compound  functional  result
NdCd(110) (Pm-3m) on MgSiAs2(100) (I-42d)  r2SCAN+rVV10  shortest nearest-neighbour distance across the interface 2.59 angstrom; interface dipole Δ -0.73 eV
Cs2PtC2(11-20) (P-3m1) on SiO2(110) (I-42d)  r2SCAN+rVV10  shortest nearest-neighbour distance across the interface 2.28 angstrom
VRh3(110) (Pm-3m) on SiO2(110) (I-42d)  r2SCAN+rVV10  shortest nearest-neighbour distance across the interface 1.79 angstrom
Cu2CdSiTe4(001) (I-42m) on Sr3P4(100) (Fdd2)  r2SCAN+rVV10  shortest nearest-neighbour distance across the interface 2.22 angstrom
Nb3Au(111) (Pm-3n) on GaGeTe(0001) (R-3m)  r2SCAN+rVV10  shortest nearest-neighbour distance across the interface 2.84 angstrom; interface dipole Δ -0.76 eV
LaB6(111) (Pm-3m) on BaHfN2(001) (P4/nmm)  r2SCAN+rVV10  shortest nearest-neighbour distance across the interface 3.03 angstrom; interface dipole Δ 1.86 eV
TeO3(10-11) (R-3c) on NiWO4(010) (P2/c)  r2SCAN+rVV10  shortest nearest-neighbour distance across the interface 1.89 angstrom; interface dipole Δ 1.93 eV
TaN(10-10) (P-62m) on BaZnO2(0001) (P3121)  r2SCAN+rVV10  shortest nearest-neighbour distance across the interface 2.04 angstrom; interface dipole Δ 1.43 eV